First-principles data

compound, space group, method, calculated direct band gap [eV]
LuCuS₂, "R3m, #160", r2SCAN, 2.14